First-principles data

| Compound | Symmetry | Method | Result |
|---|---|---|---|
| CrVF$_6$ | R$\bar{3}$ | HSE06 hybrid DFT | calculated band gap 3.68 eV |
| Ti$_3$O$_3$(BO$_3$) | P6$_3$/m | DFT (PBE) | net magnetic moment 0.00 μB/atom |
| CaHf$_2$N$_2$Se$_2$ | R$\bar{3}$m | DFT (PBE) | net magnetic moment 0.00 μB/atom |
| CsRbO | R$\bar{3}$m | vdW-DF3-opt2 | exfoliation energy 9.1 meV/Å² |